* BaMnP2Se8(10-10) surface (P-3), 15.8 Å slab: PBEsol net moment 0.2 μB per atom
* TaRuGe (P-6m2): WC (remark: doubtful: it includes the strain energy of another functional's geometry) energy of formation -0.4 eV per atom
* Ba3CaTe4 (Cmmm), neutral O_i defect, cell size N_atoms = 32: r2SCAN largest shift of a host atom 0.512 Å
* In3Ga3P2Sb3As (P1): r2SCAN mean distance from As to its 4 nearest neighbours 2.565 Å
* YSc4N5(100) surface (C2/m), 4.6 Å slab: MACE-MPA-0 (machine-learned potential) surface energy 2.6 J/m²
* Ti5CrRh4(110) surface (P4/mmm), 6.3 Å slab: r2SCAN net moment 0.3 μB per atom
* NaCoF3(001) surface (Pnma), 10.7 Å slab: PBEsol (remark: not the ground state) ionization potential 4.4 eV
* Mg2Ru2P (P4/mbm): PBEsol density of states within about 0.2 eV of the Fermi level 0.322 states/eV per atom, shear modulus (Hill average) 62.78 GPa, Young's modulus (Hill average) 164.4 GPa, elastic constant C11 275.8 GPa, elastic constant C12 192.3 GPa, elastic constant C13 61.06 GPa
* Ca2Ru2O7 (I4_1/amd), S_O defect (next to 4 Ca), 1/28 substitution: HSE06 density of states within about 0.4 eV of the Fermi level 0.333 states/eV per atom
* Mg2Pd2In3 (C2/m): r2SCAN volume 20 Å³ per atom
* CaPdGa2Ge (I4mm), (100) surface, 8.2 Å film: r2SCAN surface energy 0.9 J/m²
* Sr2PdZn5 (P2_1/m), Ga_Zn defect (3-fold site), 1/20 substitution: HSE06 substitution energy -0.3 eV
* LiTlZnSe2(010) surface (C2/m), 6.2 Å slab: PBEsol surface energy 0.4 J/m²
* Ag2ZnSiO4 (Pc), In_Zn defect, 1/4 substitution: r2SCAN theoretical widest gap near the Fermi level 0.820 eV, theoretical gap between filled and empty levels 0.000 eV
* MgZrSb2 (P-3m1): PBEsol energy of formation -0.5 eV per atom
* Hf2S3Se (P3m1): DSH theoretical widest gap near the Fermi level 1.415 eV, theoretical gap between filled and empty levels 1.415 eV
* Ti2Rh (I4/mmm), Hf substituting for Rh, 1 in 9: r2SCAN lattice constant a 3.109 Å, lattice constant c 9.646 Å, mean distance from the doped site to its 8 nearest neighbours 2.761 Å, change in volume per atom 2.208 %
* TiCu3 (P63/mmc), Zn substituting for Cu, 1 in 18: r2SCAN lattice constant a 5.359 Å, lattice constant c 4.176 Å, mean distance from the doped site to its 12 nearest neighbours 2.648 Å, change in volume per atom 0.744 %
* Ag5BiTe6 (C2/m): r2SCAN+SOC density of states within about 0.4 eV of the Fermi level 0.532 states/eV per atom
* HfZr3V2N6 (P-1), neutral v_Zr defect (site 2 of 2), cell size N_atoms = 24: r2SCAN mean outward shift of the defect site's first shell of neighbours 0.069 Å, largest shift of a host atom 0.231 Å
* AgGaBr2I2 (P1), neutral Ga_Br defect (site 1 of 2), 30-atom supercell, referenced to the pure elements: PBEsol defect formation energy 2.5 eV
* AgHg2AlSe4 (I-42m): HSE06 lattice constant a 6.098 Å, lattice constant c 11.65 Å, density 6.530 g/cm³, mean distance to the nearest neighbour 2.506 Å, shortest distance between two atoms 2.406 Å
* Pt4GaSn (P4/mmm), neutral Pt-on-Sn antisite, 24-atom cell, from the pure elements: r2SCAN defect formation energy 2.4 eV
* Cu3Au-type TiIr3: PBEsol density of states within about 0.4 eV of the Fermi level 0.702 states/eV per atom